Computed values

Compound, Case, Method, Remark, Result
bare TiN(100) surface, "surface Ti atom (bonded to 5 N, and to O of the adsorbate; 0.1 Å below the adsorbate-free surface's top heavy atom) beside intact adsorbed COS, surface concentration Γ = 0.86 nm⁻²", PBEsol ΔSCF on r2SCAN+rVV10 geometries, "its lab check passed, but had no case like this; its calibration, in a metal, may not carry over", "Ti 2p3/2 core-level binding energy (CLBE, Fermi-level reference, aligned to one measured peak) 454.93 eV"
hydroxylated (001) surface of anatase TiO₂ with 4.7 terminal OH groups per nm², "surface Ti atom (bonded to 4 O, and to O of the adsorbate; 1.5 Å below the adsorbate-free surface's top heavy atom) beside reacted acetone (turned into C3H7O2 (with OH from the slab, on Ti)), surface concentration Γ = 0.78 nm⁻²", HSE06 ΔSCF on r2SCAN+rVV10 geometries, "the real surface's full reconstruction is left out; its calibration, in a metal, may not carry over; other products may be lower; less sure for a transition metal in a compound", "Ti 2p3/2 binding energy (referenced to the vacuum level of the adsorbate-free surface, calibrated to one measured line) 463.37 eV"